| Formula | Case | Method | Remark | ⁶⁹Ga nuclear quadrupole coupling eQV_zz/h [MHz] | net spin within the atom's Voronoi cell [electrons] |
|---|---|---|---|---|---|
| monoclinic gallium oxide | substitutional Sb on the Ga site, charge +1, spin 1/2, on the Ga site with 6 O at a mean 2.00 Å, about Cs symmetry, nucleus: Ga with 4 O at 1.82 to 1.85 Å, 3.42 Å from the atom with the most spin, mean of 2 alike | DD-PBE0 on HSE06 geometries | this charge is never the stable one | -24.0 | 0.008 |
| GaN (gallium nitride) | substitutional Mn on the Ga site adjacent to substitutional P on the N site, charge 0, spin 2, about C3v symmetry, nucleus: Ga with 3 N at 1.93 to 1.94 Å and 1 P at 2.24 Å, 3.74 Å from the atom with the most spin, mean of 3 alike | DD-PBE0 on HSE06 geometries | - | -6.47 | 0.008 |